{"compound": "monolayer of MoS2, then modified (S replaced by O: 2.9 per nm²)", "system": "recoil ejection of MoO2 from the surface, kick along the outward normal to the group MoO2 as a whole with ligands that it shared with its neighbours, which has 4 Mo-S and 4 O-Mo bonds to the surface and whose Mo lies 1.66 Å below the highest atom, 1.40 nm² cell at 0 K", "method": "r²SCAN", "mean Bader charge of the S bonded to it (before the kick) [e]": -0.55}